{"formula": "zircon-type HfSiO4", "case": "F_O-V_O associate, charge 0, spin 1/2, about Cs symmetry", "xc": "DD-PBE0 on HSE06 geometries", "remark": "this charge is never the stable one", "total spin population on the F atoms [electrons]": 0.07, "total spin population on the Hf atoms [electrons]": 0.26, "total spin population on the O atoms [electrons]": 0.24, "total spin population on the Si atoms [electrons]": 0.44}
{"formula": "reaction AlH(N(CH3)2)* → Al(N(CH3)2)* + H* on Al-terminated NiAl(100)", "xc": "r²SCAN+rVV10//rev-vdW-DF2", "remark": "the same calculation in rev-vdW-DF2 missed its lab check", "Ea from the adsorbed reactant [eV]": 0.42}
{"formula": "monoclinic HfO2", "case": "Ba_Hf-N_O associate, in its lowest form at each charge", "xc": "DFT (r2SCAN)", "remark": "not checked against measurements", "relaxation volume in charge state +2 with the Fermi level at the valence band maximum [Å3]": 15.2, "V_rel (q = +2, EF = CBM) [Å3]": 17.0}
{"formula": "aq. Br2 oxidation of In(OH)2(H2O)-AsH2 (In-As bond, InAs cluster model)", "case": "3 further explicit waters, etchant at 1 mol/L, multistep oxidation", "xc": "PBE0-D3(BJ)/SMD//B3LYP-D4", "remark": "this method missed its lab check; rough, as its top isn't a saddle; the metal has fewer neighbors than in many solids, so may react far more easily than its film; the metal may hold too few waters; ωB97M-V's barriers on metals are below measured ones", "ΔG‡(25 °C, largest rise from reactants or any earlier minimum) [kJ mol⁻¹]": 4.2, "lg(k/s⁻¹) per bond from Eyring theory at 25 °C and c(etchant) = 1 mol/L": 12.0}